DFT results

With DFT (r2SCAN), we obtain for Ca3Au3Sn2 intermetallic (space group Cmcm) an occupation n_5d per Au atom of 9.7, a band center ε_5d − EF of occupied Au states of -4.81 eV, an occupation n_5s per Sn atom of 1.7, a band center ε_5s − EF of occupied Sn states of -7.44 eV, an occupation n_5p per Sn atom of 3.5 and a band center ε_5p − EF of occupied Sn states of -2.71 eV.
With DFT (r2SCAN), we obtain for Sc2Pd9Zn (space group P4/mmm) a magnitude of the Zn quadrupole coupling constant of 0.494 MHz and a highest-frequency Zn NQR line of 0.148 MHz.